LDA gives O1 S2 Sb1 Y1 in No. 129 a cell volume per atom of 19 Å³ per atom.

PBEsol predicts that Au1 Cu1 Hf1 In1 in No. 216 (lattice fixed to that of HfPdCuIn) has an electron-phonon coupling strength λ of 0.405 and a 300 K electron mean free path of 7.199 nm.

AM05 predicts that AgInC4P2N2 in Cmm2 has a m$_h$* (harmonic average over directions) of 2.117 m_e.

r2SCAN+rVV10 predicts that stannite Ag$_2$CoSnS$_4$ has a calculated E$_g$ of 0.6 eV.